First-principles data

With rev-vdW-DF2, we obtain for the band of the rock of SiH2 bonded to two Si (one mode per cell) at the reacting site before the step Cl* + H* → HCl(g) (with one atom from each of two neighbouring top atoms that aren't dimerised (SiH-Cl and SiH-H); each site atom also has an outer H) on Si (001) (2×1 phase, H-capped elsewhere) (in-plane cell area of 2.4 nm²) (remark: not checked against measurements; less sure, as it couples to atoms that were held) an IIR per cell (E ⊥ surface) of 0.0 km/mol.